First-principles data

GdAuSi in P6₃/mmc, no. 194 by r2SCAN -> net spin moment 2.42 Bohr magnetons per atom
Lu₃AuO₆ in C2/m, no. 12 by r2SCAN -> net spin moment 0.00 Bohr magnetons per atom
Ba₃Ga₂Al₂O₉ in C2, no. 5 by r2SCAN -> net spin moment 0.00 Bohr magnetons per atom
AgCrF₅ in C2/c, no. 15 by r2SCAN+U (remark: the magnetic order is undecided) -> net spin moment 0.29 Bohr magnetons per atom
LiLuO2 in P2/m by HSE06 -> net spin moment 0.00 Bohr magnetons per atom
Na₄AuTlSn₃ in Cc, no. 9 by PBE -> net spin moment 0.00 Bohr magnetons per atom
CaMgCu in Pnma, no. 62 by PBE -> net spin moment 0.00 Bohr magnetons per atom
K4TeO5 in I4 by r2SCAN+rVV10 -> net spin moment 0.00 Bohr magnetons per atom
CsNa₂H₃ in I4/mmm, no. 139 by r2SCAN -> net spin moment 0.00 Bohr magnetons per atom
Tl2Cu2O3 in C2/m by r2SCAN (remark: the magnetic order is undecided) -> net spin moment 0.13 Bohr magnetons per atom
Ti₂Mn₂H in Imma, no. 74 by r2SCAN -> net spin moment 0.17 Bohr magnetons per atom
V₂BrCl₇ in Pm, no. 6 by r2SCAN+U+rVV10 (remark: the magnetic order is undecided) -> net spin moment 0.20 Bohr magnetons per atom
UAl₃C₃ in P6₃/mmc, no. 194 by r2SCAN+rVV10 (remark: the magnetic order is undecided) -> net spin moment 0.36 Bohr magnetons per atom
Cs₃Pd₆Se₈ in Amm2, no. 38 by PBEsol -> net spin moment 0.00 Bohr magnetons per atom
LiYTe₂ in P2₁/m, no. 11 by PBE -> net spin moment 0.00 Bohr magnetons per atom
SrNi₃O₆ in C2/m, no. 12 by r2SCAN+rVV10 -> net spin moment 0.00 Bohr magnetons per atom